Simulation summary

r²SCAN predicts that Mn2YGe2(103) surface (#139) has a vacuum work function of 3.92 eV.

r²SCAN predicts that Ag2CeSi2(112) surface (#139) has a vacuum work function of 4.11 eV.

In experiments on Al3Ta (phase not stated), the work function is 3 eV (1500 K, approximate). r²SCAN gives D022 Al3Ta(112) surface a vacuum work function of 4.36 eV.

r²SCAN gives AlZnHf(100) surface (#65) a vacuum work function of 4.10 eV.

r²SCAN gives CaCu5-type Cu5Sr(20-21) surface a vacuum work function of 3.23 eV.

r²SCAN gives RuCo3Sc4(111) surface (#123) a vacuum work function of 3.72 eV.

r2SCAN+rVV10 predicts that Zr3Si2(111) surface (#127) has a vacuum work function of 4.13 eV.

r2SCAN+rVV10 predicts that CuY2Sb4(110) surface (#115) has a vacuum work function of 4.46 eV.

r2SCAN+rVV10 gives Ni3Hf(100) surface (#59) (spin-restricted) a vacuum work function of 4.67 eV.

r²SCAN predicts that AcSi2(112) surface (#141) has a vacuum work function of 3.44 eV.

r²SCAN predicts that Pt2W(001) surface (#71) has a vacuum work function of 5.52 eV.

r²SCAN gives Hf6CN2(110) surface (#12) a vacuum work function of 3.25 eV.

As measured, Zr (P63/mmc) has a work function of 4.13 eV (thermionic emission). r²SCAN predicts that α-Zr(11-23) surface (#194) has a vacuum work function of 3.29 eV.

r²SCAN predicts that AlZnAg2(100) surface (#25) has a vacuum work function of 4.24 eV.

r²SCAN gives Hf2LaN3(0001) surface (#164) a vacuum work function of 3.11 eV.

r²SCAN predicts that Au4Pd3La2(110) surface (#63) has a vacuum work function of 3.67 eV.

r²SCAN gives Ir2W(010) surface (#63) a vacuum work function of 5.01 eV.

r²SCAN gives the (10-14) surface of SmGeO (R-3m) a vacuum work function of 3.66 eV.

r2SCAN+rVV10 gives β-Mn-type Al2Mo3C(211) surface a vacuum work function of 4.16 eV.

r2SCAN+rVV10 gives ScLaSi3(131) surface (#63) a vacuum work function of 3.92 eV.

r²SCAN predicts that InNi2Tb2(041) surface (#65) (spin-restricted) has a vacuum work function of 3.51 eV.

r²SCAN predicts that AlIrSc(102) surface (#62) has a vacuum work function of 3.78 eV.

r²SCAN gives SnPd2Dy(110) surface (#225) a vacuum work function of 3.49 eV.

r²SCAN gives Ag4MgSc3(01-15) surface (#166) a vacuum work function of 3.41 eV.

r²SCAN gives the (211) surface of LaAg2In (Fm-3m) a vacuum work function of 3.35 eV.

r2SCAN+D4 predicts that Tm3N2(10-11) surface (#164) has a vacuum work function of 2.94 eV.

GGA-PBEsol gives the (110) surface of Tb2MgGe2 (P4/mbm) a vacuum work function of 3.39 eV.

r²SCAN gives Sn2Ni4Sr(310) surface (#140) (spin-restricted) a vacuum work function of 3.85 eV.

r²SCAN gives GaPt3La2Si4(101) surface (#72) a vacuum work function of 3.86 eV.

r²SCAN gives the (011) surface of MnPtZn2 (Pmmn) a vacuum work function of 3.99 eV.

r²SCAN gives the (10-12) surface of Zr4SiC3 (P63/mmc) a vacuum work function of 3.40 eV.

r²SCAN gives the (101) surface of HfPdGa2 (Pnma) a vacuum work function of 4.34 eV.